DFT results

1. In₂TeO₆ (P321, trigonal): r2SCAN+rVV10 magnetic moment 0.00 μB/atom
2. WMnB₂ (Amm2, orthorhombic): DFT-r2SCAN shear modulus 200 GPa, Young's modulus 483 GPa
3. ordered AlTe₀.₅S₂.₅(12̄1) (P1, triclinic): r2SCAN+rVV10 surface energy 0.42 J/m2
4. rock-salt HoTe (Fm-3m): r2SCAN+rVV10 (remark: 4f moments left out) magnetic moment 0.00 μB/atom
5. VFe15P64 (C2): DFT-r2SCAN (remark: the magnetic order is undecided) largest atomic moment 1.72 μB, magnetisation 0.03 T, lead of parallel spins over the best other order -1 meV per magnetic atom
6. CuPt-ordered Ga₀.₅Al₀.₅As: DFT-HSE06 calculated least direct gap 1.69 eV, calculated band gap with spin-orbit coupling 1.57 eV, density 4.46 g/cm³, energy above competing phases 3 meV/atom
7. TlGaSe₂ (I4/mcm, tetragonal): r2SCAN+rVV10 bulk modulus 35 GPa
8. RhCu₃(112) (I4/mmm, tetragonal): the study of adsorption in HSE06 (starting from r2SCAN's structures) adsorption energy of S by HSE06 -1.193 eV
9. TeOF₂ (P2₁, monoclinic): DD-r2SCANH with spin-orbit coupling excess of the least direct gap over the band gap by DD-r2SCANH 0.02 eV
10. Ni₃Zn(111) (Pm3̄m, cubic): DFT-r2SCAN surface energy 1.84 J/m2
11. Ta5GeSi2 (I4/mcm), (211) surface: DFT-r2SCAN surface energy 2.65 J/m2
12. Ta₃Se₄(101̄0) (P6₃/m, hexagonal): the study of adsorption in BEEF-vdW (on RPBE's structures) spread of the adsorption energy of O over BEEF-vdW's ensemble 0.21 eV, spread of the adsorption energy of OOH over BEEF-vdW's ensemble 0.29 eV, spread of the adsorption energy of O less that of OOH over BEEF-vdW's ensemble 0.14 eV
13. Cu2InAlS4 (I-4), (100) surface: DFT-r2SCAN adsorption energy of whole CH4 in r2SCAN -0.14 eV
14. Y₄GaTe₃(201) (Cmmm, orthorhombic): DFT-r2SCAN work function 3.34 eV
15. Zr₃₁NbGa₁₆ (Fmm2, orthorhombic): DFT-r2SCAN volume 20.2 Å³/atom
16. InSn2Bi (Pmmn), (102) surface: r2SCAN+rVV10 surface energy 0.50 J/m2
17. β-Pb₃V₂O₈: DFT-HSE06 (remark: without LO-TO splitting) highest zone-center phonon 889 cm-1
18. Li₃Ag₃Sn (P6₃/m, hexagonal): r2SCAN+rVV10 volume 16.9 Å³/atom
19. Bi₂₄HfGeO₄₀ (P23, cubic): HSEsol magnetic moment 0.00 μB/atom
20. Cd₈Sn₄Ge₄AsP₁₅ (P1, triclinic): r2SCANh formation energy -0.18 eV/atom
21. GdNiC2 (Amm2), (100) surface: DFT-r2SCAN (remark: on (100), next to Gd) energy of H2's fragments side by side in r2SCAN -2.02 eV
22. Cu13Ge2 (C2/m), (11-3) surface: DFT-r2SCAN surface energy 1.30 J/m2
23. Na₂BaSi₂O₆ (P2₁, monoclinic): DFT-r2SCAN electronic permittivity by r2SCAN 2.61
24. rock-salt PbSe (Fm-3m): r2SCAN+rVV10 formation energy -0.67 eV/atom [experimental value: formation enthalpy -25.1 kcal/mol, or -0.544 eV/atom (298 K, hot-zone calorimetry)]
25. CaRu15C64O64 (C2/m): r2SCAN+rVV10 formation energy -0.68 eV/atom
26. NiRh₄Ge₂ (Pnma, orthorhombic): DFT-r2SCAN surface energy of the lowest termination of the easiest face 1.49 J/m², work function of the lowest termination of the easiest face 4.76 eV
27. Ba₃TlN(010) (C2/m, monoclinic): DFT-r2SCAN work function 2.66 eV
28. NaMo₃S₃(123̄0) (P6₃/m, hexagonal): DFT-r2SCAN (remark: perhaps lowered by a distortion) surface energy 0.23 J/m2
29. perovskite MnVO3 (Pnma): DFT-HSE06 calculated band gap 1.93 eV
30. HfMoO4 (C2/m): a search for hops corrected in HSE06 (with a learned potential, which alone relaxed some or all structures) (remark: here with no correction for the supercell's size) migration barrier for O by vacancies in all three directions, by HSE06 1.42 eV
31. wolframite-type ScNbO₄(010) (P2/c, monoclinic): band alignment (HSE06, as a correction to r2SCAN) barrier for electrons from GaN by HSE06 0.36 eV, barrier for holes from GaN by HSE06 1.65 eV, limiting barrier from GaN by HSE06 at the most stable face 0.36 eV
32. wurtz-stannite Li₂CdGeS₄: G0W0 from r2SCAN (with r2SCAN's spin-orbit coupling added) calculated least direct gap by G0W0 with spin-orbit coupling 4.07 eV, calculated excess of the least direct gap over the band gap by G0W0 with spin-orbit coupling 0.00 eV